[r²SCAN+U] K2Ni3F8 (C2/m): average Bader volume per K atom = 19.6 Å^3, average Bader volume per Ni atom = 9.1 Å^3, average Bader volume per F atom = 14.8 Å^3
[r2SCAN meta-GGA] RuMnLaC2 (I-4m2, no. 119): average Bader volume per La atom = 20.9 Å^3, average Bader volume per Mn atom = 9.5 Å^3, average Bader volume per Ru atom = 14.2 Å^3, average Bader volume per C atom = 12.6 Å^3
[r2SCAN meta-GGA] SnIn6Sr (Cmmm, no. 65): average Bader volume per Sr atom = 19.6 Å^3, average Bader volume per In atom = 28.5 Å^3, average Bader volume per Sn atom = 30.7 Å^3
[r2SCAN meta-GGA] GaFe (R-3m, no. 166): average Bader volume per Fe atom = 12.0 Å^3, average Bader volume per Ga atom = 14.6 Å^3
[r2SCAN meta-GGA] KHfCO7P (P21, no. 4): average Bader volume per K atom = 22.0 Å^3, average Bader volume per Hf atom = 10.2 Å^3, average Bader volume per C atom = 3.4 Å^3, average Bader volume per P atom = 2.7 Å^3, average Bader volume per O atom = 17.3 Å^3
[r2SCAN meta-GGA] TaCa5N5 (Pbcm, no. 57): average Bader volume per Ca atom = 13.4 Å^3, average Bader volume per Ta atom = 12.8 Å^3, average Bader volume per N atom = 19.8 Å^3
[r2SCAN meta-GGA] AlNi2Mg2 (C2/c, no. 15): average Bader volume per Mg atom = 6.2 Å^3, average Bader volume per Ni atom = 25.7 Å^3, average Bader volume per Al atom = 12.2 Å^3
[r²SCAN+rVV10] AlAtBr6 (P21): average Bader volume per Al atom = 5.3 Å^3, average Bader volume per At atom = 33.0 Å^3, average Bader volume per Br atom = 38.9 Å^3